At the r2SCAN+rVV10 level, SrIrH7 (space group P212121) shows a dS/dΩ of the strongest Raman line within 1500–3000 cm⁻¹ of 1481.6 10⁻⁹ per cm and steradian.